- AlBe2CuS4 in I-42m, No. 121: GW (G0W0 from PBEsol) calculated band gap 3.3 eV
- O6ScSn2Ta in Amm2, No. 38: HSE06 calculated band gap 3.2 eV
- Cu2SiO3 in Cmc21: CAM-B3LYP calculated band gap 6.1 eV
- CuNa2RbSe2 in I4mm, No. 107: r2SCAN formation energy -1.0 eV/atom
- C6PbSi5 in P-4m2, No. 115: r2SCAN+D3(BJ) calculated band gap 1.1 eV
- LiAgZn2 in Fm-3m: HSE06 formation energy -0.2 eV/atom
- Cu2S4SiZn in Pmn21, No. 31: r2SCAN+D3(BJ) (remark: without LO-TO splitting) highest zone-center phonon 526 cm-1
- tetragonal scheelite BiO4V in I41/a, No. 88: mBEEF calculated smallest direct gap 2.454 eV